Computed values

With PBEsol, we obtain for KAuCdTe2 [P2/c] a B$_{0}$ of 16 GPa. Calculations on intermetallic VAl$_{4}$ [Im$\bar{3}$m, cubic] with r2SCAN+SOC yield a largest atomic spin magnetic moment of 0.820 μ_B and a maximum absolute site-resolved orbital moment m$_{orb}$ of 0.002 μ_B.